- NbIr in P4/mmm, Lu substituting for Nb, 1 in 16: PET-OMAD-S (machine-learned potential) substitution energy 0.10 eV
- TiNbCAs in P-3m1, C-site N (NC) (next to 6 Nb), 1 in 8: PET-MAD-S 1.6 (machine-learned potential) substitution energy -0.65 eV
- HfTi₃Al₂C₂ in P3m1, Ti-site Mg (MgTi) (site 3 of 3), 1 in 12: DFT-PBEsol substitution energy 2.53 eV
- Pd6Sn2P in P31m, As substituting for Sn, 1 in 12: optPBE-vdW (remark: doubtful: it includes the strain energy of another functional's geometry) substitution energy 0.78 eV